Simulation summary

compound, system, functional, interatomic Cl-C distance in the activated complex (bond cleaved by the reaction) [angstrom], ν_imag of the transition state (lower bound) [cm-1]
clean Ni(100), "etch step CH3Cl(g) → CH3 (on 2 Ni) + Cl (on 4 Ni) (CH3Cl breaking its C-Cl bond), 0.96 nm² cell", r²SCAN+rVV10, 2.24, 390